Compound, Space group, Case, Theory, Remark, Result
rutile TiO2 with 2 Sc for Ti and 1 O vacancy in 8 formula units, -, "lowest arrangement found, (110) film clamped to the lattice of SnO2, space group Cm, the ideal rutile cell's axes a ≤ b, single domain at 0 K and fixed strain", PBEsol, "the same calculation in r2SCAN+rVV10 missed its lab check; for one orientation of the dopants; the cell is polar, so this may be a frozen ferroelectric's response; undoped rutile TiO2 comes out much too soft", relative permittivity normal to the film between −1 and +1 MV/cm 29.9; electric-field-induced polarisation at 1 MV/cm along the stiffer of the two film-normal directions 2.39 μC cm⁻²; out-of-plane energy storage density at 1 MV/cm (stiffer polarity) 1.16 J/cm³
HfRe2, "P63/mmc, hexagonal", r2SCAN-relaxed structure, r2SCAN, -, "a-axis ρ₀λ figure of merit in the constant-mean-free-path approximation 13.0 ×10⁻¹⁶ Ω m²; c-axis ρ₀λ figure of merit in the constant-mean-free-path approximation 10.5 ×10⁻¹⁶ Ω m²; resistivity times electron mean free path (same λ for all states, from the directional mean of the conductivity) 12.1 ×10⁻¹⁶ Ω m²"
amorphous oxide with a metal composition of In:Ga:Zn = 1:3:2, -, "Ga atom (neighbours O at 1.79, 1.81, 1.88 and 1.98 Å; nearest metal Ga at 2.90 Å; 2.81 Å from the defect) at interstitial H (charge +1; as a hydroxyl; nearest metals Zn at 2.4 Å, Zn at 2.5 Å, In at 2.6 Å, Ga at 2.6 Å and In at 2.7 Å)", LAK ΔSCF on r²SCAN geometries, "not checked against measurements; a learned potential made the glass; without the cell's charged background, about 0.2 eV higher per unit of positive charge", "EB(Ga 2p) − ⟨EB(Ga 2p, defect-free film)⟩ 0.28 eV"
F_O in amorphous In-Ga-Zn-O (In:Ga:Zn = 2:1:1), -, "where the host O had one 1.97 Å bond to Zn and three bonds to In of 2.16, 2.18 and 2.26 Å", HSE06, a learned potential made the glass; not checked against measurements; one site in one model, "reaction energy Er for occupying the vacant O site from ½F2 (charge state going from 0 to +1, electron chemical potential at the CBM, negative if downhill) -4.81 eV; reaction energy Er for occupying the vacant O site from ½F2 (charge state going from +2 to +1, electron chemical potential at the CBM, negative if downhill) -4.52 eV"
bare Si(001) slab with the (2×1) reconstruction, -, "band of the symmetric Ge-H stretch of GeH2 bonded to Ge and Si (one mode per cell) at the reacting site after the step Ge2H6(g) → Ge2H5* + H* (at neighbouring atoms of two dimers in one row (bare Si and bare Si)), 2.4 nm² surface cell", r²SCAN+rVV10, the product may have lower forms, ν̃_harm 2122 cm^-1; band position with Morse anharmonic correction 2044 cm^-1; harmonic wavenumber after deuteration (H → D) 1508 cm^-1
gas-phase dissociation W(iPr)F5⁺ (in loosely held pieces) → W(iPr)F4⁺ + F, -, -, ωB97M-V//ωB97X-D3(BJ), not checked against measurements; DFT may falsely share the charge between the ion's pieces, E_diss at 0 K 3.75 eV
the reaction MoCl5(g) + 5/2 HCHO(g) → Mo(s) + 5/2 CO(g) + 5 HCl(g), -, -, r²SCAN+rVV10//rev-vdW-DF2, "this method missed its lab check, putting depositions too far uphill", ZPE-uncorrected reaction energy (electronic energies only) 1.92 eV; reaction free energy at 200 °C with each gas at 1 bar -1.00 eV; reaction free energy at 300 °C with each gas at 1 bar -1.52 eV; reaction free energy at 400 °C with each gas at 1 bar -2.04 eV
"electron-induced cleavage of a free MoF5(OH) molecule into neutral MoF5, the OH⁺ fragment ion and 2 outgoing electrons", -, -, PBE0-D3(BJ)//ωB97X-D3(BJ), not checked against measurements, thermochemical reaction threshold ΔE(0 K) 15.69 eV
gaseous Ga(EtCp)Me, -, name: (ethylcyclopentadienyl)(methyl)gallium, ωB97M-V//ωB97X-D3(BJ), not checked against measurements, vertical ionization energy 6.72 eV; adiabatic ionization potential 5.17 eV; vertical electron affinity 0.77 eV; adiabatic electron affinity including structural rearrangement of the anion 1.67 eV; anion vertical detachment energy (after anion rearrangement) 2.39 eV
monoclinic hafnium oxide, "P21/c, monoclinic", "vacancy–vacancy complex (V_{O}–V_{O}), charge -3, spin 1/2, on the O site with 4 Hf at a mean 2.20 Å and the O site with 4 Hf at a mean 2.20 Å, about Ci symmetry, nucleus: O with 3 Hf at 2.03 to 2.12 Å, 5.14 Å from the atom with the most spin, mean of 2 alike", r²SCAN on HSE06 geometries, -, nuclear quadrupole coupling constant of ¹⁷O -0.88 MHz; integrated spin magnetization in the atom's Voronoi volume 0.005 electrons
gas-phase reaction Cu(hfac)(NCMe) → Cu(hfac) + MeCN, -, "NCMe: acetonitrile, hfac: hexafluoroacetylacetonato", PBE0-D3(BJ), -, interatomic distance from copper to the nitrogen atom of the leaving ligand in the reactant 1.819 Å; cumulative Wiberg-Mayer bond order of the leaving ligand to the remaining fragment 0.41; relaxed force constant of the dissociating bond 196 N/m; total Bader charge of the departing ligand in the reactant complex 0.01 e; vertical electronic dissociation energy (unrelaxed fragments) 159 kJ mol⁻¹
clean Al(111), -, "surface Al atom (bonded to 9 Al, and to W of the adsorbate; level with the adsorbate-free surface's top heavy atom; Al-Al 2.78 to 2.86 Å, Al-adsorbate W 3.11 Å) beside reacted WF6 (split into F5W (on Al) and F (on Al)), adsorbed at an areal density of 0.91/nm²", r²SCAN on r²SCAN+rVV10 geometries, other products may be lower, "ground-state partial charge on Al from Bader analysis 0.01 e; Bader atomic charge q(Al) in the core-hole final state, hole charge counted -1.42 e"
gallium arsenide (GaAs), "F-43m, cubic", "S_As substitutional defect in the As core of a 60° full dislocation, Burgers vector 1/2⟨110⟩, line along ⟨110⟩, glide plane (111), core structure: glide set, with a 5/7 ring and a single period, one defect per 16.0 Å of line", HSE06 on r²SCAN geometries, "not checked against measurements; includes the potential of a charged line, which depends on the cell", "+1/-1 charge-state transition energy at the dislocation core, referenced to the bulk valence band edge 0.98 eV"
Pt5TlP, P4/mmm, r2SCAN structure, r²SCAN + spin-orbit coupling + Boltzmann transport with a constant mean free path, not checked against measurements, transverse orbital magnetoresistance Δρ/ρ at Bλ = 100 T nm (averaged over three axes) 1.0 %; transverse orbital magnetoresistance Δρ/ρ at Bλ = 1000 T nm (averaged over three axes) 41 %; orbital LMR at B × MFP = 100 T nm (mean of three axes) 0.27 %; orbital LMR at B × MFP = 1000 T nm (mean of three axes) 11 %
clean α-Al2O3(0001) surface, -, "Cl atom (bonded to B) of intact adsorbed BCl3, adsorbed at an areal density of 0.73/nm²", HSE06 ΔSCF on r²SCAN+rVV10 geometries, "not checked against measurements; at best metastable, as a reacted form is lower; a bond of the surface opens", ΔEB(Cl 2p3/2) relative to B-bonded Cl in BCl3 gas -1.86 eV
NbPSe, Immm, "r2SCAN structure, axes a < b < c", r²SCAN + Boltzmann transport with a constant mean free path, this method missed its lab check; a component's sign depends on the scattering that is assumed; so anisotropic that a polycrystal's value can lie far from the mean, "low-field Hall coefficient R0 for H ∥ a at T = 295 K -1.23 ×10⁻¹⁰ m³/C; ordinary low-field Hall coefficient RH for B ∥ b at 295 K (negative for electrons) -7.44 ×10⁻¹⁰ m³/C; ordinary Hall coefficient R0 in the low-field limit (T = 295 K, H ∥ c, negative for electrons) -4.34 ×10⁻¹⁰ m³/C; direction-averaged ordinary low-field Hall coefficient RH at 295 K (negative for electrons) -4.33 ×10⁻¹⁰ m³/C"
clean TiN(100), -, "reaction RuCp2 → C10H9Ru* + H* (by C-H scission, on the surface's metal atoms; RuCp2 = bis(cyclopentadienyl)ruthenium) at a full inhibitor layer of acetic acid (bound by AcOH → C2H3O2* + ½ H2; 5.6 per nm²), surface cell area 1.78 nm²", rev-vdW-DF2//r²SCAN+rVV10, "not checked against measurements; from a constrained structure, not a true saddle", "ΔETS (vs. separated reactants) 4.74 eV; barrier height measured from the adsorbed state 5.15 eV; change in transition-state energy due to the inhibitor (inhibited − uninhibited, most favorable site on each) 3.91 eV"
O at the Σ3 symmetric tilt boundary with (111) boundary plane and [1-10] tilt axis in fcc Ir, -, solute coverage of one atom per 0.77 nm², RPBE, the same calculation in r2SCAN missed its lab check, min E_seg vs. substitutional solute in bulk Ir (E_seg < 0: segregation favored) -0.15 eV
Si36O75H6 model of amorphous SiO2 with a 1:6 OH-to-Si ratio, -, "reaction Si-OH + H2O → Si-OH + H2O of one molecule with one Si-OH bond, at one 1.61 Å bond picked for a low transition state, with the attacked Si bonded to 4 O, and the leaving O to 1 H and 1 Si at an angle of 120° to the bond, before the molecule comes", r²SCAN+rVV10, the glass is a bond-switching model, net Bader charge of the silicon atom under attack 3.26 e; QTAIM charge of the leaving O atom -1.46 e
gallium phosphide (GaP), -, "P vacancy, charge 0, spin 1/2, about Cs symmetry, nucleus: Ga with 3 P at 2.35 to 2.41 Å, with the most spin, mean of 2 alike", HSE06, this charge is never the stable one; the isotropic part lacks core polarization, gallium-69 hyperfine parameter along the principal axis of weakest coupling 592 MHz; middle principal value of A(⁶⁹Ga) by magnitude 598 MHz; ⁶⁹Ga A-tensor eigenvalue of largest magnitude 693 MHz
"rearranged form of fluorinated β-Ga2O3(010), with terminal F and bridging F, after replacing 1.5 O per nm² by 2 F each", -, "reaction O(surface) + 2 HF(g) → 2 F(surface) + H2O(g), 1.37 nm² cell", r²SCAN+rVV10, not checked against measurements, mean reaction energy between zero coverage and this coverage -1.07 eV; mean ΔE_rxn from 0.7 nm⁻² up to this coverage -1.28 eV
InGaZnO4 in the amorphous state, -, "Ga atom (bonded to 5 O; to 6 O without the defect; 2.36 Å from the defect) at an O vacancy (charge 0; the missing O was bonded to 2 In and 2 Ga; nearest metals In at 1.6 Å, Ga at 2.0 Å, Ga at 2.4 Å, In at 2.6 Å and Zn at 2.9 Å)", LAK on r²SCAN geometries, such values missed their lab check; a learned potential made the glass, ⁷¹Ga C_Q 14.2 MHz
"substrate-free Hf0.5Zr0.5O2 film with a thickness of 8 cation layers, cut parallel to the (101) plane of the polar Pca21 crystal", -, "c-axis polarization, plane-by-plane Hf/Zr alternation, top and bottom each with 2 × (2 F in place of one O) per 37 Å² cell", one-shot HSE06 on r²SCAN+rVV10 orbitals and geometries, not checked against measurements; includes the effect of the field from its faces' net charge; it may have no barrier to the lower form; only metastable, "slab excess energy over the bulk crystal and isolated HF and H2O at 0 K, divided by the combined area of both faces -0.311 J/m^2; E_rel w.r.t. bulk monoclinic P21/c, HF(g) and H2O(g) at 0 K -23.1 meV per cation; oxygen-to-fluorine substitution energy of the bare film per O replaced by 2 F (reactant HF, byproduct H2O, negative if favorable) -2.428 eV"
clean Ru(0001), -, "MoCl5 adsorbed on a full inhibitor layer of butanal (bound by butanal → C4H7O* + ½ H2; 3.8 per nm²), 10 Pa gas pressure, 1.57 nm² cell", transition-state theory on rev-vdW-DF2//r²SCAN+rVV10, "not checked against measurements; it binds more strongly between the inhibitors; the adsorbed precursor is ionized, so this holds only at about one per cell; with estimated vibrations", "base-10 logarithm of the equilibrium fractional coverage of the intact adsorbate at 400 °C, without reactions -5.3"
polar Pca2_1 Hf0.5Zr0.5O2(001) slab between the (110) faces of two tungsten electrodes shorted together, -, "8 cation planes thick, ordered alloy, bcc W strained to fit the film, abrupt single-domain model, polarization counted from cubic fluorite, with 1 O removed for each outermost cation at its top interface, at the top electrode", PBEsol on r²SCAN+rVV10 geometries, the same calculation in r2SCAN+rVV10 missed its lab check; includes any change in the interface's bonding, change in electron Schottky barrier height on polarization reversal (P away from minus toward the electrode) 0.89 eV
"substrate-free ZrO2 film with a thickness of 3 cation layers, cut parallel to the (111) plane of the polar Pca21 crystal", -, "polar direction c, 46 Å² surface cell with 1 H⁺ attached to the negative face and 1 OH⁻ to the positive face", r²SCAN+rVV10, not checked against measurements, ⟨M–O⟩ bond length of 2-coordinated O at the positive polar (P⁺) termination 2.03 Å; mean Bader charge of 2-coordinate oxygen at the positively polarised face -1.28 e; ⟨M–O⟩ bond length of 3-coordinated O at the positive polar (P⁺) termination 2.18 Å; mean Bader charge of 3-coordinate oxygen at the positively polarised face -1.33 e; ⟨M–O⟩ bond length of 4-coordinated O at the positive polar (P⁺) termination 2.20 Å; mean Bader charge of 4-coordinate oxygen at the positively polarised face -1.35 e
Rh, Fm-3m, "large monolayer island on the (100) surface, unreconstructed, Wulff shape at 0 K from the step along [010] and the step along [011]", PBEsol, the same calculation in r2SCAN+rVV10 missed its lab check, ratio of maximum to minimum island width 1.41; fraction of the island perimeter made up of steps along [010] 0.0 %; fraction of the island perimeter made up of steps along [011] 100 %
Hf-alloyed CaTiO3 perovskite with 6 Hf on the Ti sublattice per 8 formula units, -, "one SQS supercell relaxed to zero stress, P1 symmetry, pseudocubic a ≤ b ≤ c", PBEsol, not checked against measurements; includes local shifts around the defects, average polar shift of Ti in the a direction 0.014 Å; mean Ti polar displacement ⟨ub⟩ 0.000 Å; average Ti polar off-centering along c 0.134 Å
gas-phase bond fission of GaCl2(AsH3) yielding GaCl(AsH3) + Cl, -, -, r²SCAN-D4//ωB97X-D3(BJ), not checked against measurements, bond cleavage energy at 0 K 2.51 eV
gas-phase reaction Mg(NiPr2)2 → MgH(NiPr2) + iPrN=CMe2, -, -, ωB97M-V//PBE0-D3(BJ), not checked against measurements; the saddle lies below the separated products, single-step barrier height in enthalpy at 298 K 118.0 kJ mol⁻¹; one-step activation free energy at 298 K and 1 bar 121 kJ mol⁻¹; one-step activation free energy at 500 K and 1 bar 121 kJ mol⁻¹; one-step activation free energy at 700 K and 1 bar 121 kJ mol⁻¹
solid Ru(C6H8)(C6H6) (C6H8 has SMILES C1=CCCC=C1), -, "molecular crystal, space group P212121, 4 formula units per primitive cell", rev-vdW-DF2, -, ρ 1.864 g/cc; shortest of the three unit-cell edge lengths 5.899 Å; median of the three unit-cell edge lengths 7.927 Å; maximum cell length 19.760 Å; lowest optical phonon frequency at q = 0 25 cm^-1
phosphorus–tungsten neutral-atom pair in isolation, -, "energies in the center-of-mass system, classical scattering by the repulsive branch of the lowest state identified", scalar-relativistic PBE0, not checked against measurements, cross section for momentum transfer at an energy of 100 eV 3.99 Å²; cross section for momentum transfer at an energy of 300 eV 2.47 Å²; cross section for momentum transfer at an energy of 1000 eV 1.29 Å²; cross section for momentum transfer at an energy of 3000 eV 0.661 Å²